Simulation summary

## W5Ge4Si6 (P1), Sb substituting for Ge (site 4 of 4), 1 in 8
GGA-PBEsol results
substitution energy E_sub: 1.6 eV

## rhombohedral Ga4AlSc3S12 (R3)
PET-OMat-S (machine-learned potential) results
bulk modulus B: 70 GPa

## hcp Ni (P6_3/mmc)
vdW-DF-C09 results
remark: doubtful
average Fermi velocity: 2.006 10⁵ m/s

## tetragonal MoWO6 (P4mm), Ta(W), under -1.5% of biaxial strain in the (001) plane, 1 in 4
GGA-PBE results
theoretical widest gap in the density of states around EF: 0.480 eV
theoretical ε(lowest unoccupied) − ε(highest occupied): 0.000 eV

## orthorhombic WTe2, 2D slab, 1 layer
PBE+D3(BJ) results
cleaving energy: 0.6 J m-2

## tetragonal Y2Si3N4O3 (P-42_1m)
revPBE results
theoretical electronic band gap: 3.0 eV

## orthorhombic Nb2Cs2I3Br3 (Amm2)
LDA results
lattice constant a: 5.764 angstrom
b lattice parameter: 7.982 angstrom
c-axis lattice parameter: 14.07 angstrom

## rhombohedral NbTaLi2O6 (R-3), (11-20)-oriented surface, 7.8 Å film
HSE06@PBE results
remark: doubtful: the cell's symmetry or starting geometry may have kept it from a lower structure
electron affinity χ: 3.5 eV

## trigonal NiCoFe (P3m1), (11-20)-oriented surface, 4.9 Å film
PET-OMat-S (machine-learned potential) results
surface formation energy: 2.4 J m-2

## orthorhombic Ti2CN (Pmmn)
optB88-vdW results
electronic density of states near the Fermi level (within about 0.2 eV): 0.290 states/eV per atom

## triclinic NbTaY2O7N (P1), middle pair
PBE0 results
remark: doubtful
theoretical widest gap in the density of states around EF: 2.620 eV

## orthorhombic WMg (Cmmm), (100)-oriented surface, 11.8 Å film
GGA-PBEsol results
remark: doubtful: it includes the strain energy of another functional's geometry
surface formation energy: 2.0 J m-2

## WMo (Imma), (010) surface, 4.4 Å film
GGA-PBEsol results
electronic density of states near the Fermi level (within about 0.2 eV): 1.064 states/eV per atom

## monoclinic NiCo4Si10 (C2/m)
vdW-DF-cx results
electronic density of states near the Fermi level (within about 0.4 eV): 0.291 states/eV per atom

## L1₁-ordered CuPt, (11-20)-oriented surface, 6.8 Å film
GGA-PBE results
vacuum work function: 4.7 eV

## monoclinic SnGeS2 (P2_1/m), 2D slab, 1 layer
HSE06@PBE results
theoretical direct band gap: 2.018 eV